Computed values

Task: estimate the DFT (r2SCAN) result for AuGeSb (F4̄3m, no. 216) (+3% strain along the [110] axis, no transverse cell relaxation).
Answer: density of states within about 0.2 eV of the Fermi energy 0.264 states/eV per atom, mean magnitude of the group velocity on the Fermi surface 7.533 10⁵ m/s, strain energy 5.981 meV per atom and uniaxial stress (tension positive) 2.727 GPa

Task: estimate the DFT (r2SCAN) result for VHf2TaSi4 (Pmmm) (at 12 GPa).
Answer: density of states within about 0.2 eV of the Fermi energy 0.415 states/eV per atom